Computed values

transition-state theory on r2SCAN+rVV10 gives the reaction Ru(EtCp)2 → C14H17Ru* + H* (by C-H scission, on the surface's metal atoms; Ru(EtCp)2 = bis(ethylcyclopentadienyl)ruthenium) at a full inhibitor layer of (dimethylamino)dimethyl(octyl)silane (bound by SiMe2(nOct)(NMe2) → SiC12H28N* + ½ H2; 1.1 per nm²) on clean TiN (100) facet (surface cell area 1.78 nm², p = 10 Pa) (remark: not checked against measurements; with estimated vibrations) a log10 of the reverse rate constant in s⁻¹ at 250 °C of 11.0 and a log10 of the reactive uptake coefficient at 250 °C of -14.7.
r2SCAN+rVV10 gives the reaction [C6H6N]* + HfCp(OMe)3 → OMe* + [C6H6N]Hf(C5H5)(OMe)2 (HfCp(OMe)3 = (cyclopentadienyl)trimethoxohafnium) at a full inhibitor layer of aniline (bound by aniline + OH* → C6H6N* + H2O; 4.2 per nm²), less one molecule per cell, on amorphous HfO$_{2}$ surface bearing 6.7 OH groups per nm² (lateral cell area: 1.19 nm²) (remark: not checked against measurements; in the adsorbed product the ligand only bridges to the surface; one patch of a glass that a learned potential made) an adsorbed-product state energy with respect to the isolated reactants of -0.65 eV.
transition-state theory on r2SCAN+rVV10 predicts that the reaction C9H13O3Si* + H2 → SiPh(OMe)3 + H* at a full inhibitor layer of trimethoxy(phenyl)silane (bound by SiPh(OMe)3 → SiC9H13O3* + ½ H2; 1.3 per nm²) on clean (110) surface of tungsten (surface cell area 1.48 nm², p = 10 Pa) (remark: this method missed its lab check on layers' densities and losses; some of the layer's molecules broke further as it was packed) has an Arrhenius activation energy referenced to the adsorbed state at 250 °C of 0.46 eV, a log10 of the first-order pre-exponential factor for reaction of the adsorbed species in s⁻¹ at 250 °C of 11.6, a log10 of the surface reaction rate constant relative to the adsorbed state, k in s⁻¹, T = 250 °C of 7.2, a log10 of the reverse rate constant in s⁻¹ at 250 °C of -2.7, an activation energy from the local Arrhenius slope for gaseous product desorption at 250 °C of 4.11 eV and a log10 of the frequency factor for desorption of the gaseous product in s⁻¹ at 250 °C of 22.6.
r2SCAN+rVV10 gives a full inhibitor layer of dichlorodimethylsilane (bound by SiMe2Cl2 → SiC2H6Cl* + Cl*) on clean (111) surface of copper (A = 1.48 nm², θ = 2.0 molecules nm⁻²) (remark: this method missed its lab check on layers' densities and losses; this layer may not form) a total reaction energy of the layer divided by its number of molecules of -1.33 eV.
transition-state theory on rev-vdW-DF2//r2SCAN+rVV10 gives the reaction [C5H14NSi]* + Mo(MeCp)(CO)2(NO) → MeCp* + [C5H14NSi]Mo(CO)2(NO)* (Mo(MeCp)(CO)2(NO) = dicarbonyl(methylcyclopentadienyl)(nitrosyl)molybdenum) at a full inhibitor layer of (dimethylamino)trimethylsilane (bound by SiMe3(NMe2) → SiC5H14N* + ½ H2; 2.0 per nm²) on bare Mo(110) (1.54 nm² cell, gas at 10 Pa) (remark: not checked against measurements; from a constrained structure, not a true saddle; with estimated vibrations) a log10 of the surface reaction rate constant relative to the adsorbed state, k in s⁻¹, T = 250 °C of -10.9.
transition-state theory on optB88-vdW//r2SCAN+rVV10 gives the reaction [C4H10O3Si]H* + MoCl5 → [C4H10O3Si]MoCl4* + HCl at a full inhibitor layer of butyltrihydroxysilane (bound by Si(nBu)(OH)3 + NH2* → SiC4H11O3* + NH3; 3.4 per nm²) on a-Si$_{3}$N$_{4}$ with 4.3 NH$_{2}$/nm² and 4.3 NH/nm² (surface cell area 1.16 nm², p = 10 Pa) (remark: not checked against measurements; from a constrained structure, not a true saddle; its edge-sharing tetrahedra may be unusually reactive; its electronic state is in doubt; one patch of a glass that a learned potential made; the slab has a lower form; with estimated vibrations) an Arrhenius activation energy referenced to the adsorbed state at 400 °C of 0.88 eV and a log10 of the surface reaction rate constant relative to the adsorbed state, k in s⁻¹, T = 400 °C of 4.1.
r2SCAN+rVV10 predicts that the reaction Si-H* + Hf(NEtMe)4 → Si-Hf(NEtMe)3* + HNEtMe (Hf(NEtMe)4 = tetrakis(ethylmethylamido)hafnium) on Si(110), with one H on each top Si atom (1.25 nm² cell) (remark: not checked against measurements; crowded by its periodic images) has a ΔE$_{rxn}$ (separated reactants → separated products) of -0.05 eV.
transition-state theory on HSE06-D3(BJ)//r2SCAN+rVV10 predicts that H2 adsorbed on amorphous MoO3 with 4.1 OH per nm² (a model of molybdenum's native oxide), carrying the product of O-H* + MoO2Br2 → O-MoO2Br* + HBr (1.46 nm² cell) (remark: not checked against measurements; one patch of a glass that a learned potential made; the precursor's own reaction is doubtful) has an Arrhenius E$_{des}$ for intact molecular desorption at 250 °C of 0.00 eV, a log10 k$_{des}$ (k$_{des}$ in s⁻¹) for desorption of the intact molecule at 150 °C of 12.0, a log10 k$_{des}$ (k$_{des}$ in s⁻¹) for desorption of the intact molecule at 250 °C of 12.1, a log10 k$_{des}$ (k$_{des}$ in s⁻¹) for desorption of the intact molecule at 350 °C of 12.1 and a log10 k$_{des}$ (k$_{des}$ in s⁻¹) for desorption of the intact molecule at 450 °C of 12.0.
transition-state theory on optB88-vdW//r2SCAN+rVV10 gives HfCl4 adsorbed on a full inhibitor layer of acetone (bound by acetone → C3H5O* + ½ H2; 4.4 per nm²), less one molecule per cell, on clean (0001) surface of ruthenium (surface cell area 1.57 nm², p = 10 Pa) (remark: not checked against measurements; with estimated vibrations) a log10 of the equilibrium fractional coverage of the molecular (non-dissociated) precursor state at 250 °C, ignoring its reactions of -0.6.
ωB97M-V//r2SCAN+rVV10 predicts that the reaction C6H6O3P* + H* → PhPO3H2 at a full inhibitor layer of phenylphosphonic acid (bound by PhPO3H2 + OH* → PC6H6O3* + H2O; 3.4 per nm²) on amorphous SiO$_{2}$ surface bearing 4.1 OH groups per nm² (lateral cell area: 1.45 nm²) (remark: r2SCAN+rVV10 missed its lab check on layers' densities and losses; one patch of a glass that a learned potential made; the slab has a lower form) has an energy of reaction to the adsorbed products of 2.17 eV, a ΔE$_{rxn}$ to the separated products of 3.69 eV and an energy cost of desorbing the volatile by-product of 1.53 eV.
transition-state theory on rev-vdW-DF2//r2SCAN+rVV10 predicts that dimethylbis(methylcyclopentadienyl)hafnium adsorbed on clean (0001) surface of cobalt (surface cell area 1.47 nm², p = 10 Pa) (remark: this method missed its lab check on desorption) has a log10 of the equilibrium fractional coverage of the molecular (non-dissociated) precursor state at 250 °C, ignoring its reactions of -4.1.
r2SCAN+rVV10 predicts that an inhibitor layer of ethanol (bound by EtOH + OH* → C2H5O* + H2O) on wurtzite CoO(0001) with 5.7 bridging OH per nm² (a model of cobalt's native oxide) (1.40 nm² cell, 0.7 molecules per nm²) has a vacuum-aligned highest occupied level of the slab of -4.08 eV and a vacuum-referenced conduction band minimum (CBM) of the slab of -3.14 eV.
rev-vdW-DF2//r2SCAN+rVV10 gives the reaction MoO2Cl2 → MoO2Cl* + Cl* on clean (010) surface of orthorhombic NiSi (Pnma, b < a and b < c) (lateral cell area: 1.13 nm²) (remark: r2SCAN+rVV10 missed its lab check on barriers; a higher saddle may lie on the way; its electronic state is in doubt; the path was followed in a higher electronic state; the saddle may be that of another motion; the slab has a lower form) an apparent activation energy relative to the separated reactants of -1.76 eV.
transition-state theory on optB88-vdW//r2SCAN+rVV10 predicts that MoO2Cl2 adsorbed on a full inhibitor layer of (dimethylamino)trimethylsilane (bound by SiMe3(NMe2) + H* → SiC3H9* + C2H7N; 2.3 per nm²), less one molecule per cell, on hydroxylated rutile SnO$_{2}$(110) with terminal and bridging OH at 4.7 and 4.7 per nm² respectively (surface cell area 1.29 nm², p = 10 Pa) (remark: not checked against measurements; sensitive to the slab's thickness; with estimated vibrations) has a log10 of the equilibrium fractional coverage of the molecular (non-dissociated) precursor state at 400 °C, ignoring its reactions of -7.2.
transition-state theory on rev-vdW-DF2//r2SCAN+rVV10 gives MoCl5 adsorbed on a full inhibitor layer of butanethiol (bound by BuSH + OH* → C4H9S* + H2O; 5.8 per nm²), less one molecule per cell, on hydroxylated (0001) surface of hexagonal La$_{2}$O$_{3}$ with 10.0 OH groups per nm² (surface cell area 1.20 nm², p = 10 Pa) (remark: not checked against measurements; the slab has a lower form; the surface has many forms, and lower ones may exist; with estimated vibrations) a log10 of the equilibrium fractional coverage of the molecular (non-dissociated) precursor state at 400 °C, ignoring its reactions of -7.9.
transition-state theory on optB88-vdW//r2SCAN+rVV10 predicts that the reaction O-[C3H9Si]* + HfCl4 → O-HfCl3* + [C3H9Si]Cl at a full inhibitor layer of (dimethylamino)trimethylsilane (bound by SiMe3(NMe2) + H* → SiC3H9* + C2H7N; 3.3 per nm²), less one molecule per cell, on Si$_{0.5}$Ge$_{0.5}$(100) with OH on each dimer's Si and H on its Ge, on alternate sides of the row (surface cell area 1.22 nm², p = 10 Pa) (remark: not checked against measurements; one random arrangement of the alloy; with estimated vibrations) has a log10 of the surface reaction rate constant relative to the adsorbed state, k in s⁻¹, T = 250 °C of -8.7.